Crystal; Symmetry; Case; Functional; Remark; ¹⁷O isotropic hyperfine coupling constant [MHz]; Electron–nuclear dipolar coupling constant T for ¹⁷O (A∥ = A_iso + 2T) [MHz]; Electric quadrupole interaction constant eQV_zz/h of O-17 [MHz]; Asymmetry parameter η; Local spin population from Voronoi analysis [electrons]; Spin-up minus spin-down s occupation in the atom's PAW sphere [electrons]
monoclinic HfO2; P21/c; Si on Hf's site next to Ti on Hf's site, charge +1, spin 1/2, about C1 symmetry, nucleus: O with 3 Hf at 2.04 to 2.14 Å, 4.8 Å from the atom with the most spin; DFT-HSE06; a lower, rearranged state exists; -4.93; -4.43; 0.66; 0.80; 0.025; 0.001